Computed values

formula & space group & case & functional & result \\
\hline
SnPb3Se4 & Pm-3m & - & r2SCAN & calculated band gap 0.00 eV \\
half-Heusler NiSbSc & - & (110) facet, 19.2-Å-thick slab & PBE0 & calculated smallest direct gap 1.210 eV \\